Computed values

SG4 run on BaMgRh2N2 (P4/mmm, No. 123) finished: lowest optical phonon at the zone centre (negative if imaginary) = -99.04 cm⁻¹
PBEsol+D3(BJ) run on BaCaOS (P6_3mc, No. 186) finished: shear modulus (Hill average) = 18.58 GPa, Young's modulus (Hill average) = 50.37 GPa, elastic constant C11 = 82.43 GPa, elastic constant C12 = 47.12 GPa, elastic constant C13 = 49.69 GPa
r2SCAN+D3(BJ)-ATM run on RbK2NaBr4 (P2/m, No. 10), +1.5% biaxial strain in the (001) plane finished: lowest optical phonon at the zone centre (negative if imaginary) = 38.43 cm⁻¹, mean electronic relative permittivity = 2.506, long-wavelength refractive index (mean over directions) = 1.583
HSEsol run on L21 MnFe2Ga (Fm-3m, No. 225) (remark: not the ground state; doubtful) finished: lowest optical phonon at the zone centre (negative if imaginary) = -98.40 cm⁻¹
LDA run on Sr3PbS4 (Pm-3m) finished: bulk modulus = 61 GPa
r²SCAN run on ordered Rb0.75K0.25I (Cmmm, No. 65) finished: volume = 49 Å³/atom
PET-OMat-S (machine-learned potential) run on Cs2CdSnI6 (Fm-3m, No. 225) finished: volume = 47 Å³/atom
r²SCAN run on Ge4As7N (R3), on the lattice of Si4As7N finished: mean distance to the nearest neighbour = 2.223 Å, mean distance from the Ge site to its first shell of neighbours = 2.348 Å